Computed values

crystal  case  method  remark  result
product complex of the gas-phase reaction Al(CH3CH(CH3)O)(CH3)2 + SiH(OSiH3)3 → AlH(CH3CH(CH3)O)(CH3) + Si(CH3)(OSiH3)3  singlet; second reactant: a molecular model of a hydride; surface modeled: silica  ωB97X-D3(BJ)  -  entropy at 298 K and 1 bar relative to the separated reactants -232.0 J/(mol K); Al-O distance (additional bond between the two reactants) 1.87 Å; Al-O Mayer bond order (additional bond between the two reactants) 0.59; O-Si distance (additional bond between the two reactants) 1.94 Å; O-Si Mayer bond order (additional bond between the two reactants) 0.55; total Hirshfeld charge on the first reactant's atoms 0.17 e
post-reaction complex of the ligand exchange InF₃ + BH₃ → InHF₂ + BH₂F in the gas phase  spin singlet  ωB97X-D3(BJ)  -  entropy at 298 K and 1 bar relative to the separated reactants -143.5 J/(mol K); F-B distance (additional bond between the two reactants) 1.52 Å; F-B Mayer bond order (additional bond between the two reactants) 0.68; total Hirshfeld charge on the first reactant's atoms 0.13 e
pre-reaction complex for the gas-phase abstraction reaction GeCl₂ + H → GeCl + HCl  total electron spin 1/2  ωB97X-D3(BJ)  -  entropy at 298 K and 1 bar relative to the separated reactants -99.6 J/(mol K); Ge-H distance (additional bond between the two reactants) 1.55 Å; Ge-H Mayer bond order (additional bond between the two reactants) 0.90; total Hirshfeld charge on the first reactant's atoms 0.03 e; net spin population on the first reactant's atoms 0.89
intermediate of the gas-phase reaction Hf(N(CH3)2)3Cp + SiH(NH2)3 → HfH(N(CH3)2)2Cp + Si(NH2)3(N(CH3)2)  singlet, with both the old and the new bonds; second reactant: a molecular model of a hydride on nitride; surface modeled: silicon nitride  ωB97X-D3(BJ)  -  entropy at 298 K and 1 bar relative to the separated reactants -247.1 J/(mol K); Hf-N distance (additional bond between the two reactants) 2.39 Å; Hf-N Mayer bond order (additional bond between the two reactants) 0.47; Hf-Si distance (additional bond between the two reactants) 2.88 Å; Hf-Si Mayer bond order (additional bond between the two reactants) 0.25; total Hirshfeld charge on the first reactant's atoms -0.01 e
the reactant complex of the gas-phase ligand exchange SiCl(CH3)3 + AlCl3 → SiCl2(CH3)2 + Al(CH3)Cl2  singlet  ωB97X-D3(BJ)  -  entropy at 298 K and 1 bar relative to the separated reactants -151.6 J/(mol K); Cl-Al distance (additional bond between the two reactants) 2.36 Å; Cl-Al Mayer bond order (additional bond between the two reactants) 0.55; total Hirshfeld charge on the first reactant's atoms 0.31 e
pre-reaction complex of the gas-phase protolysis ScBr₃ + HI → ScBr₂I + HBr  spin singlet  ωB97X-D3(BJ)  -  entropy at 298 K and 1 bar relative to the separated reactants -123.1 J/(mol K); total Hirshfeld charge on the first reactant's atoms -0.32 e
complex of RuCl₃ with SiH₃Cl produced in the gas-phase abstraction reaction between RuCl₄ and SiH₃  total electron spin 1/2  ωB97X-D3(BJ)  a ground state's spin is unsure  entropy at 298 K and 1 bar relative to the separated reactants -147.0 J/(mol K)
entrance-channel complex of the gas-phase ScCl₃ + SiCl₃ → ScCl₂ + SiCl₄ abstraction  total electron spin 1/2  ωB97X-D3(BJ)  -  entropy at 298 K and 1 bar relative to the separated reactants -150.6 J/(mol K); Sc-Cl distance (additional bond between the two reactants) 2.57 Å; Sc-Cl Mayer bond order (additional bond between the two reactants) 0.42; total Hirshfeld charge on the first reactant's atoms -0.22 e; net spin population on the first reactant's atoms 0.10
gas-phase complex formed between Zn(C₂H₅)₂ and HN(CH₃)₂ before protolysis releases C₂H₆ and leaves Zn(N(CH₃)₂)(C₂H₅)  spin singlet  ωB97X-D3(BJ)  -  entropy at 298 K and 1 bar relative to the separated reactants -163.6 J/(mol K); total Hirshfeld charge on the first reactant's atoms -0.18 e
product complex of the gas-phase silylation Pt(CH3)3Cp + SiH4 → Pt(SiH3)(CH3)3 + CpH  spin singlet  ωB97X-D3(BJ)  -  entropy at 298 K and 1 bar relative to the separated reactants -167.2 J/(mol K); C-Si distance (additional bond between the two reactants) 2.25 Å; C-Si Mayer bond order (additional bond between the two reactants) 0.53; total Hirshfeld charge on the first reactant's atoms 0.01 e
intermediate of the gas-phase ligand exchange Ir(EtCp)(chd) + AlCl3 → Ir(chd)Cl + Al(EtCp)Cl2  singlet, with both the old and the new bonds; chd: 1,3-cyclohexadiene  ωB97X-D3(BJ)  -  entropy at 298 K and 1 bar relative to the separated reactants -187.3 J/(mol K); Ir-Cl distance (additional bond between the two reactants) 2.53 Å; Ir-Cl Mayer bond order (additional bond between the two reactants) 0.31; total Hirshfeld charge on the first reactant's atoms 0.10 e
reactant complex of the gas-phase reaction Mo(MeCp)(CO)(NO) + cyclo[NHSiH2NHSiH2] → MoH(cyclo[NSiH2NHSiH2])(MeCp)(CO)(NO)  singlet; second reactant: a molecular model of a silazane ring of two Si; surface modeled: silicon nitride  ωB97X-D3(BJ)  a structure keeps a stray imaginary mode  entropy at 298 K and 1 bar relative to the separated reactants -184.0 J/(mol K)